{"formula": "orthorhombic NaGaO2", "sg": "Pna2_1, No. 33", "xc": "DFT-HSE06", "computed energy band gap [eV]": 4.7}
{"formula": "rhombohedral NaMgGaF6", "sg": "R3, No. 146", "xc": "r2SCAN+U", "computed energy band gap [eV]": 7.2}
{"formula": "orthorhombic Hf2ON2", "sg": "Pnma, No. 62", "xc": "DFT-HSE06", "computed energy band gap [eV]": 0.9}
{"formula": "monoclinic Sr2LaSbO6", "sg": "P2_1/c, No. 14", "xc": "DFT-HSE06", "computed energy band gap [eV]": 5.5}
{"formula": "FrCsTe", "sg": "Pnma", "xc": "DFT-HSE06", "computed energy band gap [eV]": 2.4}
{"formula": "orthorhombic MgZrF6", "sg": "Imma, No. 74", "xc": "DFT-HSE06", "computed energy band gap [eV]": 7.1}
{"formula": "triclinic Cu2PdCl4", "sg": "P-1, No. 2", "xc": "HSEsol", "computed energy band gap [eV]": 1.7}
{"formula": "orthorhombic CsCuAu2S2", "sg": "Cmcm, No. 63", "xc": "DD-r2SCANH with spin-orbit coupling", "computed energy band gap [eV]": 3.3}
{"formula": "orthorhombic RbBe2CN3", "sg": "Amm2, No. 38", "xc": "DFT-HSE06", "computed energy band gap [eV]": 2.7}
{"formula": "trigonal Na2PoI6", "sg": "P-31m, No. 162", "xc": "DD-RSH-CAM with spin-orbit coupling", "computed energy band gap [eV]": 1.7}
{"formula": "rhombohedral W3Se4", "sg": "R-3, No. 148", "xc": "DFT-HSE06", "computed energy band gap [eV]": 0.0}
{"formula": "tetragonal TlCuO", "sg": "I-4, No. 82", "xc": "DFT-HSE06", "computed energy band gap [eV]": 1.5}
{"formula": "cubic perovskite CsHgF3", "xc": "r2SCAN+rVV10", "computed energy band gap [eV]": 1.2}
{"formula": "cristobalite-type BPO4", "xc": "DFT-HSE06", "computed energy band gap [eV]": 9.5}
{"formula": "Ag2SnBr2F4", "sg": "I4/mmm", "xc": "DFT-HSE06", "computed energy band gap [eV]": 1.3}
{"formula": "tetragonal HgMnF4", "sg": "I4_1md, No. 109", "xc": "DFT-r2SCAN", "computed energy band gap [eV]": 0.2}
{"formula": "rhombohedral LiMgAs", "sg": "R-3m, No. 166", "xc": "r2SCAN+rVV10", "computed energy band gap [eV]": 1.7}
{"formula": "monoclinic NO3Cl", "sg": "P2_1, No. 4", "xc": "rev-vdW-DF2", "computed energy band gap [eV]": 3.0}
{"formula": "orthorhombic LiSrN", "sg": "Pnma, No. 62", "xc": "r2SCANh", "computed energy band gap [eV]": 1.7}
{"formula": "orthorhombic Ba4Fe4O11", "sg": "Cmmm, No. 65", "xc": "r2SCAN+U", "computed energy band gap [eV]": 0.5}
{"formula": "rhombohedral LiYTi2O6", "sg": "R3, No. 146", "xc": "DFT-HSE06", "computed energy band gap [eV]": 5.4}
{"formula": "Ca4Ga3", "sg": "P4/mmm", "xc": "DFT-r2SCAN", "computed energy band gap [eV]": 0.0}
{"formula": "tetragonal AlH8PO8", "sg": "I-4c2, No. 120", "xc": "DFT-HSE06", "computed energy band gap [eV]": 7.1}
{"formula": "Cs3LiPb4", "sg": "Cmcm", "xc": "DFT-HSE06", "computed energy band gap [eV]": 0.4}